Simulation summary

PBEsol run on Ti2CO, (110) slab, about 8 Å thick, with nickel in place of the outermost titanium finished: electron work function = 5.29 eV
PET-OMAD-S (machine-learned potential) run on ScCuB in Cmcm, neutral V_Sc, supercell size: 30 atoms, reference: pure elements finished: E_f = 4.23 eV
r2SCAN run on HgPbSn4TeSSe4 in Cmmm finished: average DOS within approximately ±0.4 eV of the Fermi level = 0.237 states/eV per atom
PBEsol run on beta-ZrSi in Cmcm finished: ΔE_f = -1.03 eV atom⁻¹ [measured: ZrSi (phase not stated): formation enthalpy = -155 kJ/mol (298 K)]
r2SCAN run on SrGa3Al4 in P4/mmm, Ge substituting for Al, 1 in 16 (remark: doubtful) finished: substitutional energy = 0.49 eV
HSE06 run on Sr2CrTaO6 in I4/m, In_Sr, 1 out of 8 (remark: not the ground state) finished: theoretical HOMO-LUMO energy gap ΔE_HL = 1.264 eV, total spin magnetic moment of the cell = 11 μ_B, largest on-site spin moment = 2.806 μ_B
TM run on ZrCd3 in Pm-3m, (111) surface, 12.5 Å film finished: theoretical VBM–CBM gap = 0.00 eV
SevenNet-0 (machine-learned potential) run on Sc6RhAs2 in P-62m finished: c44 = 11.18 GPa, Poisson's ratio (Voigt–Reuss–Hill average) = 0.408, polycrystalline longitudinal elastic wave velocity v_l = 4.623 km/s, shear sound speed (polycrystalline) = 1.820 km/s, elastic-constant Debye temperature T_D = 226.2 K
LDA run on BaPb2S3 in P-3m1, P_S (next to 3 Ba and 3 Pb), doped with 16.7% phosphorus (remark: doubtful) finished: total spin magnetic moment of the cell = 0.000 μ_B, largest on-site spin moment = 0.000 μ_B
r2SCAN run on rock-salt NbC, Ag_Nb, 1 out of 16 finished: average DOS within approximately ±0.4 eV of the Fermi level = 0.398 states/eV per atom
sX-LDA run on CdS in R3m, Se substituting for S (site 3 of 3), 1 in 12 finished: theoretical widest DOS gap near the Fermi level E_F = 1.679 eV, theoretical HOMO-LUMO energy gap ΔE_HL = 1.679 eV [measured: undoped CdS (phase not stated): band gap = 2.42 eV (direct, bulk)]
PBEsol run on RuPt7Al8 in Pm-3m finished: bulk modulus K = 205 GPa
optPBE-vdW run on Rh5Ni2 in I4/mmm, neutral V_Rh (site 3 of 3), 35-atom supercell, Ni-rich conditions (remark: doubtful: it includes the strain energy of another functional's geometry) finished: E_f = 1.33 eV
PBEsol run on CuFeBr2I2 in P1, S substituting for I (site 1 of 2), 1 in 8 (remark: doubtful) finished: theoretical widest DOS gap near the Fermi level E_F = 0.280 eV
MACE-MPA-0 (machine-learned potential) run on Ir4Rh in C2/m, Ag_Rh, 1 out of 6 finished: substitutional energy = 1.58 eV
r2SCAN run on MgHgSeTe in Pmm2, neutral V_Hg, 32-atom simulation cell finished: average outward displacement of the defect's nearest neighbors = -0.214 Å, largest host-atom relaxation distance = 0.368 Å
HSE06 run on (010) BeHgS2 surface in Pmn2_1, 15.3 Å thick finished: VBM depth below vacuum = 5.96 eV
r2SCAN run on La2BiTe in I41/amd, neutral Bi-on-Te antisite, 32-atom cell, from the pure elements finished: E_f = 1.03 eV
PBEsol run on HfZr4Nb2N7 in Cm, neutral V_N (site 4 of 7), supercell size: 42 atoms, reference: pure elements finished: E_f = 2.51 eV
r2SCAN run on (100) Nb5Bi surface in Cmmm, 4.6 Å thick finished: average nearest-neighbour interatomic distance = 2.745 Å, height difference between the highest and lowest nuclei in the film = 3.292 Å, separation of the closest pair of atoms = 2.667 Å
r2SCAN run on AcPtI, two-dimensional (2D) nanosheet finished: VBM depth below vacuum = 4.97 eV
GAM run on Nb5MoC3N3 in P3m1, neutral V_N (site 1 of 3), 48-atom simulation cell finished: average DOS within approximately ±0.4 eV of the Fermi level = 0.399 states/eV per atom
PBEsol run on (110) Ca5Ga surface in P4/mmm, 10.6 Å thick finished: surface energy γ = 0.56 J m⁻²
r2SCAN run on Ga3AlBAs5 in Imm2 finished: volume = 20.9 Å3/atom